First-principles data

Within HSE06, Zr_{Al} in cubic Al4AsSb3 (P-43m, no. 215) (an ordered alloy) (remark: this method missed its lab check on levels) is found to have a zero-phonon transition energy for hole capture by the q = 0 defect of 0.85 eV, a dFC (hole capture, initial charge state 0) of 0.10 eV, an emission maximum assuming radiative hole capture by a center of charge 0 of 0.75 eV and a full width at half maximum of the emission band at 300 K for hole capture at charge 0 of 0.17 eV.